Simulation summary

| Compound | Space group | System | Functional | Remark | Result |
|---|---|---|---|---|---|
| OsAl | Pm-3m, #221 | point defect Cu_Os | PBEsol on r2SCAN geometries | not checked against measurements | defect formation energy of dissolved Cu, chemical potentials fixed by bulk Cu and bulk Os 0.06 eV |
| TiB2 | P6/mmm, #191 | point defect Sn_B | optB86b-vdW on r2SCAN geometries | not checked against measurements; may not be converged with the cell's size | defect formation energy of dissolved Sn, chemical potentials fixed by bulk Sn and bulk B 8.74 eV |
| interstitial Sr in porous organosilicate glass (SiCOH) (methyl:Si ratio 2:3) | - | charge state q = 0, lowest-energy site per supercell, averaged over supercells | r2SCAN+rVV10 on r2SCAN geometries | not checked against measurements; the glass is a bond-switching model | solution energy relative to bulk Sr 0.00 eV; solution energy relative to a free Sr atom -1.97 eV |
| TaN | P-6m2 | Ge on N's site, rich limits set by the pure elements or spontaneous vacancies, ignoring other compounds | optB86b-vdW on r2SCAN geometries | not checked against measurements; may not be converged with the cell's size | solution energy of Ge under Ta-rich conditions, relative to bulk Ge 4.26 eV; solution energy of Ge under N-rich conditions, relative to bulk Ge 6.92 eV |
| RhSi | Pnma, #62 | point defect I_i, minimum-energy configuration, I_Si plus kicked-out Si, I coordination 6 Rh + 4 Si, off-lattice host Si, μ_I from HI (reactant) and H2 (product) | r²SCAN | not checked against measurements; the lowest interstitial has a host atom off its site, which may take a high barrier to reach; the small cell strains the interstitial, raising its energy | energy of solution ΔE_sol (ZPE not included) 6.04 eV; E_sol (with ZPE) 6.06 eV |
| MoC | P-6m2 | Au on C's site, rich limits set by the pure elements or spontaneous vacancies, ignoring other compounds | r²SCAN | not checked against measurements | solution energy of Au under Mo-rich conditions, relative to bulk Au 8.18 eV; solution energy of Au under C-rich conditions, relative to bulk Au 8.60 eV |
| CoSi2 | Fm-3m, #225 | point defect Ga_Co, rich limits from the elemental reference phases or the onset of spontaneous vacancy formation, neglecting secondary compound phases | r²SCAN | not checked against measurements | solution energy of Ga under Co-rich conditions, relative to bulk Ga 2.09 eV; solution energy of Ga under Si-rich conditions, relative to bulk Ga 0.86 eV |
| ZrN | Fm-3m | Ge on N's site | PBEsol on r2SCAN geometries | not checked against measurements | solution energy of Ge relative to bulk Ge and N2 6.05 eV |
| AuAl2 | Fm-3m, #225 | point defect Ni_Al | optB86b-vdW on r2SCAN geometries | not checked against measurements | defect formation energy of dissolved Ni, chemical potentials fixed by bulk Ni and bulk Al 1.11 eV |
| Ti2N | P42/mnm, #136 | point defect Sc_Ti, rich limits from the elemental reference phases or the onset of spontaneous vacancy formation, neglecting secondary compound phases | optB86b-vdW on r2SCAN geometries | not checked against measurements | solution energy of Sc under Ti-rich conditions, relative to bulk Sc 0.43 eV; solution energy of Sc under N-rich conditions, relative to bulk Sc -1.75 eV |
| TiSi | Pnma | Cr on Ti's site, rich limits set by the pure elements or spontaneous vacancies, ignoring other compounds | PBEsol on r2SCAN geometries | not checked against measurements | solution energy of Cr under Ti-rich conditions, relative to bulk Cr 1.85 eV; solution energy of Cr under Si-rich conditions, relative to bulk Cr 0.14 eV |
| HfB2 | P6/mmm | interstitial N, most stable site, N next to 2 B, N taken from N2 gas | RPBE on rescaled r2SCAN geometries | not checked against measurements | energy of solution ΔE_sol (ZPE not included) 3.97 eV; energy of solution corrected for zero-point vibrations using r2SCAN frequencies 4.02 eV |